Crystal, System, Functional, Remark, "IE of occupied level 19, numbered from the top with degenerate levels merged [eV]", "IE of occupied level 20, numbered from the top with degenerate levels merged [eV]", "IE of occupied level 21, numbered from the top with degenerate levels merged [eV]", "IE of occupied level 22, numbered from the top with degenerate levels merged [eV]", "IE of occupied level 23, numbered from the top with degenerate levels merged [eV]", "IE of occupied level 24, numbered from the top with degenerate levels merged [eV]"
gaseous PGMEA, name: 1-methoxy-2-propyl acetate, G0W0@ωB97X-D3(BJ)//ωB97X-D3(BJ), not checked against measurements, 20.4, 21.7, 23.2, 24.1, 25.5, 31.3
gaseous NiF(dmap), name: (1-dimethylamino-2-propoxo)fluoronickel, G0W0@ωB97X-D3(BJ)//ωB97X-D3(BJ), not checked against measurements, 13.6, 13.6, 13.7, 13.9, 14.0, 14.0